Calculated properties

compound & space group & case & method & remark & result \\
\hline
orthorhombic Cd₃S₂Te & Fdd2, #43 & Bi on the Te site (Bi_Te), 1-in-4 replacement & r²SCAN+D4 & - & net spin moment of the cell 1 μB; largest spin moment on one atom 0.299 μB \\
trigonal ordered Cd₀.₁₂₅Zn₀.₈₇₅S₀.₈₇₅Se₀.₁₂₅ & P3m1, #156 & Sb on the Se site (Sb_Se), 1-in-4 replacement & DFT-r2SCAN & doubtful: the moment doesn't fit the electron count, so bands are partly filled on this k-mesh & net spin moment of the cell 0.778 μB; largest spin moment on one atom 0.215 μB \\
LaTaO4 & Cmc21 & Ce substituting for Ta, 1 in 4 & DFT-PBEsol & - & net spin moment of the cell 1 μB; largest spin moment on one atom 0.397 μB \\
monoclinic Li₁₇CoO₁₈ & Cm, #8 & close dopant pair & WC & - & net spin moment of the cell 4 μB; largest spin moment on one atom 1.699 μB \\
wolframite-type gallium orthotantalate & - & Ir on the Ta site (Ir_Ta), 1-in-4 replacement & DFT-PBEsol & - & net spin moment of the cell 2 μB; largest spin moment on one atom 0.839 μB \\
trigonal RhCoNiAl₃ & P3m1, #156 & In on the Al site (In_Al) (next to 6 Al, 3 Co, 2 Ni and 3 Rh), with 5.56% indium & DFT (LDA) & doubtful & net spin moment of the cell 0.005 μB \\
LaZrSbO6 & P312 & N substituting for O, 16.7% N & BLYP & - & net spin moment of the cell 1 μB; largest spin moment on one atom 0.747 μB \\
monoclinic RbNaZnS₂ & C2/c, #15 & neutral Rb-site vacancy (V_Rb), 30-atom supercell & OFR2 & doubtful: the moment doesn't fit the electron count, so bands are partly filled on this k-mesh & net spin moment of the cell 0.502 μB; largest spin moment on one atom 0.030 μB \\
trigonal ordered Hf₀.₈Zr₀.₂S₀.₂Se₁.₈ & P3m1, #156 & neutral H interstitial defect (Hᵢ), 45-atom supercell & rVV10 & doubtful & net spin moment of the cell 0.356 μB; largest spin moment on one atom 0.052 μB \\
tetragonal FeVO₄ (iron orthovanadate) & I-4m2, #119 & Sn on the vanadium site (Sn_V), 1-in-4 replacement & DFT-r2SCAN & - & net spin moment of the cell 1 μB; largest spin moment on one atom 3.752 μB \\
monoclinic SiS₂ (silicon(IV) sulfide) & P2₁/c, #14 & In on the Si site (In_Si), with 6.25% indium & rVV10 & - & net spin moment of the cell 1 μB; largest spin moment on one atom 0.143 μB \\
Zr2MoB6 & P6/mmm & Ti substituting for Zr, 1 in 12 & HISS & doubtful: the cells may be in different spin or electronic states, so their differences needn't come from the stated change & net spin moment of the cell 4.872 μB \\
hexagonal Gd₃CuSnS₇ & P6₃, #173 & neutral S-site vacancy (V_S) (site 1 of 3), 24-atom supercell & DFT-r2SCAN & - & net spin moment of the cell 42 μB; largest spin moment on one atom 6.768 μB \\
zircon-type scandium orthovanadate & I4₁/amd, #141 & W on the Sc site (W_Sc), 1-in-6 replacement & DFT-PBEsol & doubtful: the cell isn't fully relaxed & net spin moment of the cell 0.852 μB; largest spin moment on one atom 0.261 μB \\
orthorhombic Li₃RhH₄ & Cmcm, #63 & Fe on the Rh site (Fe_Rh), 1-in-8 replacement & r²SCAN+rVV10 & - & net spin moment of the cell 1 μB; largest spin moment on one atom 1.393 μB \\
orthorhombic SeO₂ (selenious anhydride) & Pmc2₁, #26 & P on the Se site (P_Se) (site 2 of 2), 1-in-8 replacement & TASK & - & net spin moment of the cell 0.998 μB; largest spin moment on one atom 0.311 μB \\
zinc-blende indium monoarsenide & - & Re on the In site (Re_In), with 3.7% rhenium & DFT-PBEsol & doubtful & net spin moment of the cell 0.491 μB; largest spin moment on one atom 0.147 μB \\
tetragonal ordered GaP₀.₇₅Sb₀.₂₅ & I-42m, #121 & Si on the P site (Si_P) (site 2 of 2), 1-in-12 replacement & DFT-r2SCAN & doubtful & net spin moment of the cell 0.333 μB; largest spin moment on one atom 0.073 μB \\
cubic TiCu₂ & Fd-3m, #227 & vanadium on the Ti site, 1-in-8 replacement & DFT-HSE06 & doubtful & net spin moment of the cell 20.07 μB \\
orthorhombic LiSrHTa₂O₇ & Ama2, #40 & Ru on the Ta site (Ru_Ta) (6-fold site), with 25% ruthenium & DFT-PBEsol & doubtful: the moment doesn't fit the electron count, so bands are partly filled on this k-mesh & net spin moment of the cell 2.875 μB; largest spin moment on one atom 1.491 μB \\
alpha-cristobalite germanium(IV) oxide & P4₁2₁2, #92 & Pd on the Ge site (Pd_Ge), 1-in-8 replacement & DFT-PBEsol & - & net spin moment of the cell 2 μB; largest spin moment on one atom 0.691 μB \\
rhombohedral CrAuF₆ & R-3, #148 & Mn on the Cr site (Mn_Cr), 1-in-4 replacement & r²SCAN+rVV10 & - & net spin moment of the cell 5 μB; largest spin moment on one atom 2.661 μB \\
cubic Fr₂NaTlF₆ & Fm-3m, #225 & O on the F site (O_F), with 16.7% oxygen & mBJ & - & net spin moment of the cell 1 μB; largest spin moment on one atom 0.913 μB \\
NaAl11N12 & R3 & far pair & HISS & doubtful: the cell, or its vacuum, may be too small for this result & net spin moment of the cell 2 μB \\